DFT results

r2SCAN predicts that RbAgAc2F8 (Pmmm) has a ΔEf of -3.67 eV/atom.
r2SCAN+rVV10 predicts that Sr2YZrAs4 (P2/m) has a ΔEf of -1.42 eV/atom.
r2SCAN gives Sc5Mg2Rh2Ga (P4/mbm) a ΔEf of -0.55 eV/atom.
r2SCAN gives LaAg6Al6 (Immm) a ΔEf of -0.21 eV/atom.
r2SCAN predicts that MgAg6Zn8 (R-3) has a ΔEf of 0.02 eV/atom.
r2SCAN predicts that V3Ru3Pt2 (Pmmm) has a ΔEf of -0.39 eV/atom.
r2SCAN predicts that YTaIr (Imma) has a ΔEf of -0.62 eV/atom.
r2SCAN gives Ca2Pt7AlAs3 (I-4m2) a ΔEf of -0.86 eV/atom.
r2SCAN+rVV10 predicts that C12H14CoF2N2O8 (C2/m) has a ΔEf of -0.64 eV/atom.
r2SCAN gives Rh3BiTe (Pmc21) a ΔEf of -0.15 eV/atom.
r2SCAN predicts that CeRu2SiC (Cmcm) has a ΔEf of -0.64 eV/atom.
r2SCAN+U+rVV10 gives NiMn5O12 (C2/m) a ΔEf of -1.58 eV/atom.
r2SCAN predicts that apatite-type Ca5(PO4)3Br has a ΔEf of -3.10 eV/atom.
r2SCAN+rVV10 gives Ba3Pd4Sb4 (C2/m) a ΔEf of -0.96 eV/atom.
r2SCAN predicts that Ta2VRu3 (Cmmm) has a ΔEf of -0.31 eV/atom.
r2SCAN predicts that VCrIr6 (P-6m2) has a ΔEf of -0.38 eV/atom.
r2SCAN+U+rVV10 predicts that CsScVI6 (P312) has a ΔEf of -1.25 eV/atom.
r2SCAN predicts that LaPd2Ga4 (Pnma) has a ΔEf of -0.73 eV/atom.
r2SCAN predicts that LiCaAlSi2 (I-4m2) has a ΔEf of -0.40 eV/atom.
r2SCAN gives Hf2IrPd (C2/m) a ΔEf of -0.89 eV/atom.
r2SCAN+rVV10 gives C16H11NO3 (P-1) a ΔEf of -0.16 eV/atom.
r2SCAN+rVV10 predicts that La4CoTe2 (I4/mmm) has a ΔEf of -0.99 eV/atom.
r2SCAN predicts that In5Sn2Bi (Pbam) has a ΔEf of 0.06 eV/atom.
r2SCAN+rVV10 predicts that La8As3SeS4 (R-3m) has a ΔEf of -2.23 eV/atom.